According to AM05, Ti2Cr2N3 (No. 139) has a density of states within about 0.2 eV of the Fermi level of 0.604 states/eV per atom.
At the HSE06 level, RaCr2Bi2 (I4/mmm) (-1% biaxial strain in the (110) plane) shows a density of states within about 0.2 eV of the Fermi level of 0.325 states/eV per atom and a largest spin moment on one atom of 3.945 μB.
At the mBEEF level, Zr2Co2Li (No. 71) (-3% [010] uniaxial strain) (remark: doubtful: the average over energy may be far from the value at the Fermi level itself, and can even change the other way) shows a density of states within about 0.2 eV of the Fermi level of 0.810 states/eV per atom.
At the r²SCAN level, AgCuBi (I4/mmm) (+2.4% uniaxial strain along [100], other dimensions held) shows a density of states within about 0.2 eV of the Fermi level of 0.431 states/eV per atom, an energy relative to the unstrained cell of 3.450 meV/atom and a uniaxial stress, positive in tension of 2.352 GPa.
According to rSCAN, B3N2As (No. 156) has a density of states within about 0.2 eV of the Fermi level of 0.074 states/eV per atom.
At the vdW-DF2 level, ZrAu3 (No. 59) shows a density of states within about 0.2 eV of the Fermi level of 0.635 states/eV per atom.
At the vdW-DF level, ordered ZrS1.5Se0.5 (No. 42) (16 GPa) shows a density of states within about 0.2 eV of the Fermi level of 0.419 states/eV per atom.
At the r²SCAN level, Ru4Pt (No. 71) shows a density of states within about 0.2 eV of the Fermi level of 0.813 states/eV per atom.